Within r²SCAN-D4//ωB97X-D3(BJ), the gas-phase ion-pair formation e⁻ + YEt2(OH) → YEt2⁺ + OH⁻ + e⁻ (remark: not checked against measurements) is found to have a reaction threshold energy from thermochemistry at 0 K of 8.85 eV.